DFT results

We ran harmonic transition-state theory on r2SCAN+rVV10//rev-vdW-DF2 on the reaction Ru(Me-amd)(CO)* → Ru(CO)* + Me-amd* on Ru(10-15) precovered with 11.8 O per nm² (1.35 nm² cell, Me-amd: N,N'-dimethylacetamidinate) (remark: the same calculation in rev-vdW-DF2 missed its lab check on clean surfaces' barriers; the saddle has no imaginary mode on a rigid slab; the search may have missed a lower arrangement of the layer; DFT didn't follow the whole path) and found that its log10 of the forward rate constant in s⁻¹ (200 °C) is 0.0, its log10 of the forward rate constant in s⁻¹ (300 °C) is 1.9 and its log10 of the forward rate constant in s⁻¹ (400 °C) is 3.2.
We ran harmonic transition-state theory on RPBE//rev-vdW-DF2 on the elementary step N$_{2}$H$_{4}$* + Cl* ⟶ NH$_{2}$NH* + HCl* on Cl-precovered Rh(211) at 5.6 Cl per nm² (1.07 nm² cell) and found that its log10 of the forward rate constant in s⁻¹ (200 °C, per site at unit coverages) is -2.2, its log10 of the forward rate constant in s⁻¹ (300 °C, per site at unit coverages) is 0.6, its log10 of the forward rate constant in s⁻¹ (400 °C, per site at unit coverages) is 2.5 and its log10 of the backward rate constant in s⁻¹ (300 °C, per site at unit coverages) is 6.5.
We ran harmonic transition-state theory on r2SCAN+rVV10//rev-vdW-DF2 on the reaction Zn(C2H5)2* → Zn(C2H5)* + C2H5* on Ir(111) precovered with 4.8 C2H5 per nm² (1.03 nm² cell) (remark: the same calculation in rev-vdW-DF2 missed its lab check on clean surfaces' barriers; it may split as it lands; may be too fast, as any rise to the separated fragments isn't counted) and found that its log10 of the forward rate constant in s⁻¹ (200 °C) is 12.1, its log10 of the forward rate constant in s⁻¹ (300 °C) is 12.2 and its log10 of the forward rate constant in s⁻¹ (400 °C) is 12.2.
We ran harmonic transition-state theory on rev-vdW-DF2 on the reaction Cu(hfac)2* → Cu(CF3C(O)CC(CF3)O)(hfac)* + H* on Al/Cu-terminated θ-CuAl2(101) (hfac: hexafluoroacetylacetonate) (remark: this method missed its lab check on barriers; a bond is so stretched that an adsorbate may be little more than its pieces; the surface itself rearranges; the barrier may be far too high, as the path may not begin at the reactant's lowest pose; it probably has a faster way to split) and found that its log10 of the forward rate constant in s⁻¹ (200 °C) is -1.5, its log10 of the forward rate constant in s⁻¹ (300 °C) is 0.9 and its log10 of the forward rate constant in s⁻¹ (400 °C) is 2.7.
We ran harmonic transition-state theory on RPBE//rev-vdW-DF2 on the decomposition of surface-bound SiH(CH$_{3}$)$_{3}$ to surface-bound Si(CH$_{3}$)$_{3}$ and H on Mo(110) with 8.0 coadsorbed Cl atoms per nm² (1.12 nm² cell) (remark: the layer rearranges into a higher form than its reference, and a lower one may exist; may be too fast, as any rise to the separated fragments isn't counted; the reactant is unbound in this method, so this means little) and found that its log10 of the forward rate constant in s⁻¹ (200 °C) is -5.7, its log10 of the forward rate constant in s⁻¹ (300 °C) is -2.7 and its log10 of the forward rate constant in s⁻¹ (400 °C) is -0.6.
When the reaction SiH3N(CH3)2* → SiH2N(CH3)2* + H* on Si-terminated PtSi(011) (axes b < a < c) precovered with 3.8 PF3 per nm² (1.58 nm² cell) is calculated with harmonic transition-state theory on r2SCAN+rVV10//rev-vdW-DF2 (remark: the same calculation in rev-vdW-DF2 missed its lab check on clean surfaces' barriers; the layer rearranges into a lower form than its reference; counts from the reactant's rearranged layer; may be too fast, as any rise to the separated fragments isn't counted), the log10 of the forward rate constant in s⁻¹ (200 °C) is 4.1, the log10 of the forward rate constant in s⁻¹ (300 °C) is 5.5 and the log10 of the forward rate constant in s⁻¹ (400 °C) is 6.5.
We ran harmonic transition-state theory on optB88-vdW//rev-vdW-DF2 on Al(CH$_{3}$)$_{2}$Cl* → Al(CH$_{3}$)$_{2}$* + Cl*, Al/Ni-terminated NiAl(110), 3.0 Me-amd nm⁻² precoverage (1.64 nm² cell, Me-amd: N,N'-dimethylacetamidinate) (remark: the same calculation in rev-vdW-DF2 missed its lab check on clean surfaces' barriers; may be too fast, as any rise to the separated fragments isn't counted) and found that its log10 of the forward rate constant in s⁻¹ (200 °C) is -2.1, its log10 of the forward rate constant in s⁻¹ (300 °C) is 0.0, its log10 of the forward rate constant in s⁻¹ (400 °C) is 1.5 and its log10 of the reaction probability per collision from the gas (300 °C, if the layer doesn't block it) is -11.8.
We ran harmonic transition-state theory on rev-vdW-DF2 on decomposition of adsorbed CHC(C)CHCHC to adsorbed CHCCHCHC and adsorbed atomic carbon on Al-terminated Ni$_{2}$Al$_{3}$(10-11) (remark: this method missed its lab check on barriers) and found that its log10 of the forward rate constant in s⁻¹ (200 °C) is 2.3, its log10 of the forward rate constant in s⁻¹ (300 °C) is 4.2, its log10 of the forward rate constant in s⁻¹ (400 °C) is 5.5 and its log10 of the backward rate constant in s⁻¹ (300 °C, per site at unit coverages) is -3.1.
We ran harmonic transition-state theory on optB88-vdW//rev-vdW-DF2 on the reaction AlH2(Me-amd)* → AlH(Me-amd)* + H* on Al/Cu-terminated η2-CuAl(001) (axes b < c < a) (Me-amd: N,N'-dimethylacetamidinate) (remark: the same calculation in rev-vdW-DF2 missed its lab check on barriers; the barrier may be too low, as DFT didn't follow the whole path) and found that its log10 of the forward rate constant in s⁻¹ (200 °C) is 6.8, its log10 of the forward rate constant in s⁻¹ (300 °C) is 7.9, its log10 of the forward rate constant in s⁻¹ (400 °C) is 8.7, its log10 of the backward rate constant in s⁻¹ (300 °C, per site at unit coverages) is 5.3 and its log10 of the reaction probability per collision from the gas (300 °C) is 0.0.
When the reaction SiH3N(CH3)2* → N(CH3)2* + SiH3* on Co/Si-terminated CoSi(100) precovered with 3.4 N(CH3)2 per nm² (1.17 nm² cell) is calculated with harmonic transition-state theory on RPBE//rev-vdW-DF2 (remark: the layer rearranges into a higher form than its reference, and a lower one may exist; it may split as it lands; the barrier may be too high, as the path starts above the reactants' lowest state; may be too fast, as any rise to the separated fragments isn't counted; the reactant is unbound in this method, so this means little), the log10 of the forward rate constant in s⁻¹ (200 °C) is -4.2, the log10 of the forward rate constant in s⁻¹ (300 °C) is -1.2 and the log10 of the forward rate constant in s⁻¹ (400 °C) is 0.8.
When the reaction Al(CH3)2Cl* → Al(CH3)2* + Cl* on Al-terminated RuAl(100) precovered with 2.5 acac per nm² (1.61 nm² cell, acac: acetylacetonate) is calculated with harmonic transition-state theory on rev-vdW-DF2 (remark: this method missed its lab check on clean surfaces' barriers; the saddle has no imaginary mode on a rigid slab; may be too fast, as any rise to the separated fragments isn't counted), the log10 of the forward rate constant in s⁻¹ (200 °C) is 0.4, the log10 of the forward rate constant in s⁻¹ (300 °C) is 2.4 and the log10 of the forward rate constant in s⁻¹ (400 °C) is 3.8.